crystal; symmetry; theory; result
La4CoBiSb; Cmcm; r²SCAN+rVV10; "Bi 6s orbital occupancy per atom 1.6; Bi 6s-band center vs. EF (occupied states) -10.91 eV; Bi 6p orbital occupancy per atom 3.7; Bi 6p-band center vs. EF (occupied states) -2.46 eV; Sb 5s orbital occupancy per atom 1.5; Sb 5s-band center vs. EF (occupied states) -9.27 eV"
K2S2O7; C2/c; DFT-r2SCAN; "K 3p orbital occupancy per atom 6.0; occupied K 3p band centre relative to the VBM -10.64 eV; S 3p orbital occupancy per atom 1.3; occupied S 3p band centre relative to the VBM -6.05 eV; O 2p orbital occupancy per atom 4.9; occupied O 2p band centre relative to the VBM -2.64 eV"
Ni3RhSe6; R3; DFT-r2SCAN; "Ni 3d orbital occupancy per atom 8.6; Ni 3d-band center vs. EF (occupied states) -2.47 eV; Rh 4d orbital occupancy per atom 8.0; Rh 4d-band center vs. EF (occupied states) -2.86 eV; Se 4p orbital occupancy per atom 4.4; Se 4p-band center vs. EF (occupied states) -3.75 eV"
Li3Ni2OsO6; C2/m; r²SCAN+U; "Ni 3d orbital occupancy per atom 8.2; occupied Ni 3d band centre relative to the VBM -3.12 eV; Os 5d orbital occupancy per atom 5.3; occupied Os 5d band centre relative to the VBM -4.29 eV; O 2p orbital occupancy per atom 5.1; occupied O 2p band centre relative to the VBM -3.67 eV"
Ba3Pd2As2; Immm; r²SCAN+rVV10; "Ba 5p orbital occupancy per atom 6.0; Ba 5p-band center vs. EF (occupied states) -13.88 eV; Pd 4d orbital occupancy per atom 9.5; Pd 4d-band center vs. EF (occupied states) -2.87 eV; As 4s orbital occupancy per atom 1.8; As 4s-band center vs. EF (occupied states) -10.41 eV"
ordered BaGa1.5Al2.5; P-4m2; DFT-r2SCAN; "Al 3p orbital occupancy per atom 2.3; Al 3p-band center vs. EF (occupied states) -3.10 eV"
Y8Sb3AsTe4; R-3m; r²SCAN+rVV10; "Y 4d orbital occupancy per atom 2.1; Sb 5s orbital occupancy per atom 1.5; Sb 5s-band center vs. EF (occupied states) -10.03 eV; Sb 5p orbital occupancy per atom 3.9; Sb 5p-band center vs. EF (occupied states) -3.09 eV; As 4s orbital occupancy per atom 1.5"
Sr2Au3In4Sn; P-4m2; DFT-r2SCAN; "Sn 5s orbital occupancy per atom 1.4; Sn 5s-band center vs. EF (occupied states) -7.49 eV; Sn 5p orbital occupancy per atom 2.8; Sn 5p-band center vs. EF (occupied states) -3.31 eV"
Y2AgBiO6; R3; DFT-r2SCAN; "Ag 4d orbital occupancy per atom 9.9; occupied Ag 4d band centre relative to the VBM -1.49 eV; Y 4d orbital occupancy per atom 1.1; occupied Y 4d band centre relative to the VBM -3.09 eV; Bi 6s orbital occupancy per atom 1.0; occupied Bi 6s band centre relative to the VBM -9.17 eV"
LiInSi2O6 pyroxene; -; DFT-r2SCAN; "In 5s orbital occupancy per atom 0.5; occupied In 5s band centre relative to the VBM -5.15 eV; In 5p orbital occupancy per atom 0.7; occupied In 5p band centre relative to the VBM -3.46 eV; Si 3p orbital occupancy per atom 0.9; occupied Si 3p band centre relative to the VBM -4.15 eV"
Hf2IrAu; P4/mmm; DFT-r2SCAN; "Hf 5d orbital occupancy per atom 3.0; Hf 5d-band center vs. EF (occupied states) -3.18 eV; Ir 5d orbital occupancy per atom 7.9; Ir 5d-band center vs. EF (occupied states) -3.69 eV; Au 5d orbital occupancy per atom 9.5; Au 5d-band center vs. EF (occupied states) -5.46 eV"
K6Br2Cl3F; C2/m; r²SCAN+rVV10; "K 3p orbital occupancy per atom 6.0; occupied K 3p band centre relative to the VBM -11.27 eV; Br 4p orbital occupancy per atom 5.8; occupied Br 4p band centre relative to the VBM -0.46 eV; Cl 3p orbital occupancy per atom 5.8; occupied Cl 3p band centre relative to the VBM -0.83 eV"
RbPaGeO5; C2/c; DFT-r2SCAN; "Rb 4p orbital occupancy per atom 5.9; occupied Rb 4p band centre relative to the VBM -8.27 eV; Pa 6d orbital occupancy per atom 1.6; occupied Pa 6d band centre relative to the VBM -2.82 eV; Pa 5f orbital occupancy per atom 1.5; occupied Pa 5f band centre relative to the VBM -1.64 eV"
Sr6La3Cu3Ti3O20; Cm; DFT-r2SCAN; "La 5d orbital occupancy per atom 1.2; occupied La 5d band centre relative to the VBM -3.13 eV; La 4f orbital occupancy per atom 0.2; occupied La 4f band centre relative to the VBM -2.27 eV; Cu 3d orbital occupancy per atom 9.1; occupied Cu 3d band centre relative to the VBM -3.02 eV"
Rb2CdSbH; P21/m; r²SCAN+rVV10; "Rb 4p orbital occupancy per atom 6.0; occupied Rb 4p band centre relative to the VBM -11.71 eV; Cd 4d orbital occupancy per atom 10; occupied Cd 4d band centre relative to the VBM -8.59 eV; Sb 5s orbital occupancy per atom 1.8; occupied Sb 5s band centre relative to the VBM -7.91 eV"
K4(H2P2O7)2·H2O; C2/c; DFT-r2SCAN; "O 2p orbital occupancy per atom 5.0; occupied O 2p band centre relative to the VBM -2.49 eV"
(NH3OH)3PO4; R3c; r²SCAN+rVV10; "O 2p orbital occupancy per atom 4.9; occupied O 2p band centre relative to the VBM -2.82 eV"
C10H10O4; P-1; r²SCAN+rVV10; "C 2p orbital occupancy per atom 2.7; occupied C 2p band centre relative to the VBM -4.45 eV; H 1s orbital occupancy per atom 0.7; occupied H 1s band centre relative to the VBM -5.18 eV; O 2p orbital occupancy per atom 4.6; occupied O 2p band centre relative to the VBM -3.62 eV"
La2MnNi9; Cmmm; DFT-r2SCAN; "Ni 3d orbital occupancy per atom 8.8; Ni 3d-band center vs. EF (occupied states) -1.81 eV"
HfRh; Pnma; DFT-r2SCAN; "Hf 5d orbital occupancy per atom 2.8; Hf 5d-band center vs. EF (occupied states) -2.79 eV; Rh 4d orbital occupancy per atom 8.3; Rh 4d-band center vs. EF (occupied states) -3.07 eV"
LaInSnBi; Pmmm; r²SCAN+rVV10; "In 5p orbital occupancy per atom 1.7; Sn 5s orbital occupancy per atom 1.5; Sn 5s-band center vs. EF (occupied states) -7.01 eV; Sn 5p orbital occupancy per atom 2.4; Sn 5p-band center vs. EF (occupied states) -2.53 eV; Bi 6s orbital occupancy per atom 1.7"
FeAs2O4; P42/mbc; r²SCAN+U; "O 2p orbital occupancy per atom 4.9; occupied O 2p band centre relative to the VBM -4.57 eV"
Ca2EuV2O8; R-3m; DFT-r2SCAN; "Eu 5d orbital occupancy per atom 0.8; occupied Eu 5d band centre relative to the VBM -5.97 eV; Eu 4f orbital occupancy per atom 6.8; occupied Eu 4f band centre relative to the VBM -0.14 eV; V 3d orbital occupancy per atom 3.0; occupied V 3d band centre relative to the VBM -6.57 eV"
C5H4CaN2O5; P21/c; r²SCAN+rVV10; "C 2p orbital occupancy per atom 2.3; occupied C 2p band centre relative to the VBM -5.97 eV; O 2p orbital occupancy per atom 4.8; occupied O 2p band centre relative to the VBM -3.66 eV; N 2p orbital occupancy per atom 3.7; occupied N 2p band centre relative to the VBM -5.09 eV"
Tl2PaTaO8; Cmmm; DFT-r2SCAN; "Pa 5f orbital occupancy per atom 1.5; occupied Pa 5f band centre relative to the VBM -1.79 eV; Ta 5d orbital occupancy per atom 2.3; occupied Ta 5d band centre relative to the VBM -3.35 eV; O 2p orbital occupancy per atom 4.8; occupied O 2p band centre relative to the VBM -2.16 eV"
Ta5Ru6Al; Immm; DFT-r2SCAN; "Ta 5d orbital occupancy per atom 3.8; Ta 5d-band center vs. EF (occupied states) -3.42 eV; Ru 4d orbital occupancy per atom 7.3; Ru 4d-band center vs. EF (occupied states) -3.32 eV; Al 3p orbital occupancy per atom 2.3; Al 3p-band center vs. EF (occupied states) -4.00 eV"
Mg3Pd4Zn4; I4/mmm; DFT-r2SCAN; "Pd 4d orbital occupancy per atom 9.6; Pd 4d-band center vs. EF (occupied states) -3.23 eV; Zn 3d orbital occupancy per atom 10; Zn 3d-band center vs. EF (occupied states) -7.51 eV"
Tl2ZrCl5F; I4mm; r²SCAN+rVV10; "Tl 6s orbital occupancy per atom 2.0; occupied Tl 6s band centre relative to the VBM -2.70 eV; Tl 6p orbital occupancy per atom 0.5; occupied Tl 6p band centre relative to the VBM -2.09 eV; Zr 4d orbital occupancy per atom 1.9; occupied Zr 4d band centre relative to the VBM -2.90 eV"
ordered CoAs0.75P0.25; Pm; DFT-r2SCAN; "Co 3d orbital occupancy per atom 8.0; Co 3d-band center vs. EF (occupied states) -2.30 eV; As 4s orbital occupancy per atom 1.7; As 4s-band center vs. EF (occupied states) -12.25 eV; As 4p orbital occupancy per atom 3.5; As 4p-band center vs. EF (occupied states) -4.92 eV"
Sr3TeO6 (tristrontium tellurate); P-1; DFT-r2SCAN; "Te 5s orbital occupancy per atom 0.7; occupied Te 5s band centre relative to the VBM -8.51 eV; Te 5p orbital occupancy per atom 1.2; occupied Te 5p band centre relative to the VBM -4.61 eV; O 2p orbital occupancy per atom 5.2; occupied O 2p band centre relative to the VBM -1.71 eV"
Ag2FeCrO4; P-3m1; r²SCAN+U; "O 2p orbital occupancy per atom 5.1; occupied O 2p band centre relative to the VBM -3.89 eV"
CuIn4; P4/mmm; DFT-r2SCAN; "Cu 3d orbital occupancy per atom 9.7; Cu 3d-band center vs. EF (occupied states) -3.58 eV; In 5s orbital occupancy per atom 1.2; In 5s-band center vs. EF (occupied states) -5.32 eV; In 5p orbital occupancy per atom 2.0; In 5p-band center vs. EF (occupied states) -3.17 eV"